First-principles data

crystal	case	method	remark	shift of the onset of the O K-edge absorption (relative to the same atom without the defect, mean over the 6 sites where it's bonded to 1 In, 1 Ga and 1 Zn) [eV]	shift of the onset of the O K-edge absorption (relative to the same atom without the defect, mean over the 9 sites where it's bonded to 1 In, 1 Ga and 2 Zn) [eV]	shift in the O K-edge absorption threshold from that of the same atom with no defect, average of the 3 sites with bonds to 1 indium and 2 zinc atoms [eV]	mean O K-edge XAS centroid shift over 64 sites, relative to the same atom in the defect-free structure [eV]	lowest value over 64 sites of the oxygen K-edge X-ray absorption centroid shift, referenced to the same atom without the defect [eV]	shift in the center of gravity of the O K-edge absorption spectrum relative to the same atom in the defect-free structure, highest value among 64 sites [eV]
am-InGaZnO4	O atom (of those within 4 Å) whose 1s level changes most at an O vacancy (charge +2)	r2SCAN with half a core hole	such values missed their lab check; a learned potential made the glass; some sites include a lasting rearrangement of the glass	-0.27	0.09	-0.04	-0.16	-0.80	0.54